1. hexagonal Ti₆AlO₃(10-13) surface (space group P6₃/mmc, #194): DFT (PBEsol) surface energy 2.06 J/m²
2. orthorhombic Al₂CuPN₄(010) surface (space group Pmc2₁, #26): r2SCAN meta-GGA (remark: may be polar) surface energy 2.35 J/m²
3. hexagonal BeTbP (space group P6₃/mmc, #194): r2SCAN meta-GGA bulk modulus 115 GPa
4. orthorhombic IrSr₂LiO₆ (space group Cmc2₁, #36): r2SCAN meta-GGA formation energy -1.99 eV per atom
5. monoclinic Ta₂LaO₆(20-1) surface (space group C2/m, #12): r2SCAN meta-GGA surface energy 0.87 J/m²
6. tetragonal Nb₂AcTe (space group P4/mmm, #123), nonmagnetic calculation: r²SCAN+rVV10 volume 27.1 Å³ per atom
7. tetragonal Ga₂Hg₅Se₈ (space group P-4, #81): HSE06 hybrid DFT calculated least direct gap 1.01 eV, calculated band gap with spin-orbit coupling 0.89 eV, density 7.03 g/cm³, energy above competing phases 22 meV/atom [observed: Ga2Hg5Se8 (cubic): density 7.3806 g/cm³ (X-ray density)]
8. triclinic TcSc₂₂CdSe₂₄S₂₄(010) surface (space group P1, #1): r2SCAN meta-GGA surface energy 0.30 J/m²